DFT (r2SCAN) run on tetragonal P42/nmc ZrO2 co-doped with V on 6.25% of cation sites and N on 3.12% of anion sites, stress-free, one quasi-random Zr30V2O62N2 cell (remark: not checked against measurements) finished: smallest pseudocubic lattice constant = 5.084 Å, intermediate pseudocubic lattice parameter = 5.088 Å, longest cell edge in the pseudocubic setting = 5.240 Å
DFT (r2SCAN) run on Y-doped antipolar orthorhombic Pbca HfO2 with 6.25% Y on the cation sites and 1.56% charge-compensating O vacancies on the O sites, clamped to the polar phase's (111) plane at +1% biaxial strain, in its own lowest orientation, one quasi-random Hf30Y2O63 cell (remark: not checked against measurements) finished: smallest pseudocubic lattice constant = 5.077 Å, intermediate pseudocubic lattice parameter = 5.103 Å, longest cell edge in the pseudocubic setting = 5.258 Å
DFT (r2SCAN) run on polar orthorhombic (Pca21) HfO2 with Mg on 6.25% of the cation sites and compensating vacancies on 3.12% of the O sites, clamped to the polar phase's (111) plane at 0% biaxial strain, in its own lowest orientation, one quasi-random Hf30Mg2O62 cell (remark: not checked against measurements) finished: smallest pseudocubic lattice constant = 5.040 Å, intermediate pseudocubic lattice parameter = 5.061 Å, longest cell edge in the pseudocubic setting = 5.231 Å
DFT (LDA) run on tetragonal (P42/nmc) Hf0.5Zr0.5O2 with Y on 6.25% of the cation sites and H on 3.12% of the anion sites, stress-free, one quasi-random Hf15Zr15Y2O62H2 cell (remark: not checked against measurements) finished: smallest pseudocubic lattice constant = 5.027 Å, intermediate pseudocubic lattice parameter = 5.041 Å, longest cell edge in the pseudocubic setting = 5.098 Å
r2SCAN+rVV10 run on Tm-doped antipolar orthorhombic Pbca Hf0.5Zr0.5O2 with 6.25% Tm on the cation sites and 1.56% charge-compensating O vacancies on the O sites, stress-free, one quasi-random Hf15Zr15Tm2O63 cell (remark: not checked against measurements) finished: smallest pseudocubic lattice constant = 5.026 Å, intermediate pseudocubic lattice parameter = 5.091 Å, longest cell edge in the pseudocubic setting = 5.250 Å
DFT (LDA) run on Hf0.5Zr0.5O2 in space group Pca2₁ (No. 29), clamped to the polar phase's (011) plane at -3% biaxial strain, in its own lowest orientation, one quasi-random Hf16Zr16O64 cell (remark: not checked against measurements) finished: smallest pseudocubic lattice constant = 5.009 Å, intermediate pseudocubic lattice parameter = 5.014 Å, longest cell edge in the pseudocubic setting = 5.042 Å
r2SCAN+rVV10 run on antipolar o-ZrO2 (Pbca) with 6.25% of cation sites occupied by Y and 6.25% by V, stress-free, one quasi-random Zr28Y2V2O64 cell (remark: not checked against measurements) finished: smallest pseudocubic lattice constant = 5.025 Å, intermediate pseudocubic lattice parameter = 5.082 Å, longest cell edge in the pseudocubic setting = 5.249 Å
DFT (LDA) run on polar orthorhombic (Pca21) Hf0.5Zr0.5O2 with Ba on 6.25% of the cation sites and compensating vacancies on 3.12% of the O sites, clamped to the polar phase's (111) plane at -2% biaxial strain, in its own lowest orientation, one quasi-random Hf15Zr15Ba2O62 cell (remark: not checked against measurements) finished: smallest pseudocubic lattice constant = 4.953 Å, intermediate pseudocubic lattice parameter = 5.030 Å, longest cell edge in the pseudocubic setting = 5.201 Å